## Si_3≡C• defect near the interface of SiO2 on the polar faces of 4H-SiC, 0.8 Å into the 4H-SiC from interface 2, the C face, (000-1), of 4H-SiC against SiO2, total charge 0, reaction: C• + H2 → C-H + H
HISS results
remark: one path at one site in one model; the same calculation in HSE06 missed its lab check
energy of the initial state with respect to the neutral dangling bond plus free H2: 0.64 eV
E_TS relative to neutral DB + H2(g): 0.77 eV
reaction energy for infinitely separated reactants and products: 0.05 eV

## N dangling bond (backed by two Ga and one Al) near the interface of Si3N4 on the polar faces of Al0.25Ga0.75N, 1.0 Å into the Al0.25Ga0.75N from interface 2, the N face, (000-1), of Al0.25Ga0.75N against Si3N4, total charge 0, reaction: N• + H2 → N-H + H
RPBE results
remark: one path at one site in one model; the bonds that change differ from those named; the released atom ends up bonded, not free; an end point may not be fully relaxed; the path dips below its start; not checked against measurements
energy of the initial state with respect to the neutral dangling bond plus free H2: 0.78 eV

## near-interface Si dangling bond backed by three O, SiO2 on Si(001), 3.1 Å into the amorphous SiO2 from interface 1, total charge 0, reaction: Si• + H2 → Si-H + H
hybrid DFT (HSE06) results
remark: one path at one site in one model; this method missed its lab check
energy of the initial state with respect to the neutral dangling bond plus free H2: 0.00 eV
E_TS relative to neutral DB + H2(g): 0.45 eV
reaction energy for infinitely separated reactants and products: 0.24 eV